Within r2SCAN+rVV10, C₁₃H₁₅NO₅ in No. 2 is found to have a Vzz at the N nucleus of 2.91 ×10²¹ V/m², an electric field gradient asymmetry η at the nitrogen nucleus of 0.94, a magnitude of the N quadrupole coupling constant of 1.44 MHz and a highest pure quadrupole resonance frequency of nitrogen of 1.42 MHz.

ScNiSn in Pnma was studied in r²SCAN, where its Vzz at the Sc nucleus equals -0.86 ×10²¹ V/m², its electric field gradient asymmetry η at the scandium nucleus equals 0.01, its magnitude of the Sc quadrupole coupling constant equals 4.59 MHz, its highest pure quadrupole resonance frequency of scandium equals 0.983 MHz, its Vzz at the Ni nucleus equals 1.64 ×10²¹ V/m² and its electric field gradient asymmetry η at the nickel nucleus equals 0.81.

Fe₂La₂P₂N in No. 12 was studied in r²SCAN, where its Vzz at the La nucleus equals -3.72 ×10²¹ V/m², its electric field gradient asymmetry η at the lanthanum nucleus equals 0.48, its magnitude of the La quadrupole coupling constant equals 18.5 MHz, its highest pure quadrupole resonance frequency of lanthanum equals 3.88 MHz, its Vzz at the Fe nucleus equals 2.27 ×10²¹ V/m² and its electric field gradient asymmetry η at the iron nucleus equals 0.67.

Within r²SCAN, L12 MnNi3 in Pm-3m is found to have a Vzz at the Mn nucleus of 0.00 ×10²¹ V/m², a Vzz at the Ni nucleus of 1.02 ×10²¹ V/m², an electric field gradient asymmetry η at the nickel nucleus of 0.00, a magnitude of the Ni quadrupole coupling constant of 4.01 MHz and a highest pure quadrupole resonance frequency of nickel of 2.01 MHz.

Zr2NbAl in P4/mmm was studied in r²SCAN, where its Vzz at the Zr nucleus equals 3.13 ×10²¹ V/m², its electric field gradient asymmetry η at the zirconium nucleus equals 0.00, its magnitude of the Zr quadrupole coupling constant equals 13.3 MHz, its highest pure quadrupole resonance frequency of zirconium equals 4.00 MHz, its Vzz at the Nb nucleus equals 4.29 ×10²¹ V/m² and its electric field gradient asymmetry η at the niobium nucleus equals 0.00.

Al₃Cu₂NiZrY₂ in No. 38 was studied in r²SCAN, where its Vzz at the Y nucleus equals -3.02 ×10²¹ V/m², its electric field gradient asymmetry η at the yttrium nucleus equals 0.75, its Vzz at the Zr nucleus equals -1.59 ×10²¹ V/m², its electric field gradient asymmetry η at the zirconium nucleus equals 0.01, its magnitude of the Zr quadrupole coupling constant equals 6.75 MHz and its highest pure quadrupole resonance frequency of zirconium equals 2.03 MHz.

Pt₃Rh₃Ru₂ in No. 71 was studied in r²SCAN, where its Vzz at the Ru nucleus equals -1.83 ×10²¹ V/m², its electric field gradient asymmetry η at the ruthenium nucleus equals 0.03, its magnitude of the Ru quadrupole coupling constant equals 20.4 MHz and its highest pure quadrupole resonance frequency of ruthenium equals 6.11 MHz.

CoSb₂F₈ in No. 12 was studied in r2SCAN+U+rVV10, where its Vzz at the Co nucleus equals -9.43 ×10²¹ V/m², its electric field gradient asymmetry η at the cobalt nucleus equals 0.68, its magnitude of the Co quadrupole coupling constant equals 95.7 MHz, its highest pure quadrupole resonance frequency of cobalt equals 19.5 MHz, its Vzz at the Sb nucleus equals -36.1 ×10²¹ V/m² and its electric field gradient asymmetry η at the antimony nucleus equals 0.42.

Within r²SCAN, Cu₂BiLaO₂S₂ in No. 99 is found to have a Vzz at the O nucleus of -5.51 ×10²¹ V/m², an electric field gradient asymmetry η at the oxygen nucleus of 0.90, a magnitude of the O quadrupole coupling constant of 3.41 MHz and a highest pure quadrupole resonance frequency of oxygen of 0.916 MHz.

CuCo in No. 166 was studied in r²SCAN, where its Vzz at the Co nucleus equals 1.66 ×10²¹ V/m², its electric field gradient asymmetry η at the cobalt nucleus equals 0.00, its magnitude of the Co quadrupole coupling constant equals 16.9 MHz, its highest pure quadrupole resonance frequency of cobalt equals 3.62 MHz, its Vzz at the Cu nucleus equals -0.33 ×10²¹ V/m² and its electric field gradient asymmetry η at the copper nucleus equals 0.00.

Mg₂K₃SbO₆ in No. 12 was studied in r²SCAN, where its Vzz at the Mg nucleus equals 1.04 ×10²¹ V/m², its electric field gradient asymmetry η at the magnesium nucleus equals 0.14, its magnitude of the Mg quadrupole coupling constant equals 5.00 MHz, its highest pure quadrupole resonance frequency of magnesium equals 1.49 MHz, its Vzz at the Sb nucleus equals 3.71 ×10²¹ V/m² and its electric field gradient asymmetry η at the antimony nucleus equals 0.05.

K₂Na₂Sb₂F₁₀·3H₂O in No. 63 was studied in r²SCAN, where its Vzz at the K nucleus equals 0.44 ×10²¹ V/m², its electric field gradient asymmetry η at the potassium nucleus equals 0.53, its magnitude of the K quadrupole coupling constant equals 0.645 MHz, its highest pure quadrupole resonance frequency of potassium equals 0.337 MHz, its Vzz at the Na nucleus equals -0.33 ×10²¹ V/m² and its electric field gradient asymmetry η at the sodium nucleus equals 0.93.

Within r2SCAN+U, Co₂YLaO₆ in No. 26 is found to have a Vzz at the La nucleus of -10.9 ×10²¹ V/m², an electric field gradient asymmetry η at the lanthanum nucleus of 0.96, a magnitude of the La quadrupole coupling constant of 54.5 MHz, a highest pure quadrupole resonance frequency of lanthanum of 10.5 MHz, a Vzz at the Y nucleus of -6.09 ×10²¹ V/m² and an electric field gradient asymmetry η at the yttrium nucleus of 0.50.

CuEuAs in No. 194 was studied in r²SCAN, where its Vzz at the Eu nucleus equals -2.86 ×10²¹ V/m², its electric field gradient asymmetry η at the europium nucleus equals 0.00, its magnitude of the Eu quadrupole coupling constant equals 62.4 MHz, its highest pure quadrupole resonance frequency of europium equals 18.7 MHz, its Vzz at the Cu nucleus equals 8.34 ×10²¹ V/m² and its electric field gradient asymmetry η at the copper nucleus equals 0.00.

Ca₂GeI₆ in No. 162 was studied in r2SCAN+rVV10, where its Vzz at the Ca nucleus equals 0.25 ×10²¹ V/m², its electric field gradient asymmetry η at the calcium nucleus equals 0.00, its magnitude of the Ca quadrupole coupling constant equals 0.251 MHz, its highest pure quadrupole resonance frequency of calcium equals 0.054 MHz, its Vzz at the Ge nucleus equals -0.33 ×10²¹ V/m² and its electric field gradient asymmetry η at the germanium nucleus equals 0.00.

Within r²SCAN, FeZr₄N₂ in No. 63 is found to have a Vzz at the Fe nucleus of -4.52 ×10²¹ V/m², an electric field gradient asymmetry η at the iron nucleus of 0.51, a Vzz at the N nucleus of 0.40 ×10²¹ V/m², an electric field gradient asymmetry η at the nitrogen nucleus of 0.79, a magnitude of the N quadrupole coupling constant of 0.198 MHz and a highest pure quadrupole resonance frequency of nitrogen of 0.188 MHz.